Simulation summary

r²SCAN run on C on Si's site with added H near the interface of SiO2 on Si0.75Ge0.25(001) strained to Si, 3.5 Å into the Si0.75Ge0.25 from interface 1 (remark: one site in one model; one charge is only metastable; the same calculation in HSE06 missed its lab check) finished: transition level above valence band of Si0.75Ge0.25 (+1/0) = -0.39 eV